Task: estimate the r²SCAN+rVV10 result for one H2 molecule in amorphous phase of La$_{2}$Si$_{2}$O$_{7}$ (at one cell's bottleneck, in a ring of 2 La, 4 Si and 6 O atoms, centred 1.79 Å from the nearest atom of the undisturbed glass, closest contact H to O 2.05 Å, at the transition state) (remark: a learned potential made the glass; bonds of the glass change).
Answer: highest harmonic eigenfrequency of the guest with the glass immobilised 4470 cm^-1, 2nd highest guest harmonic frequency in the frozen-host approximation 810 cm^-1, 3rd highest harmonic vibrational wavenumber of the guest in the rigid glass 540 cm^-1, 4th highest harmonic vibrational wavenumber of the guest in the rigid glass 410 cm^-1 and 5th highest harmonic vibrational wavenumber of the guest in the rigid glass 280 cm^-1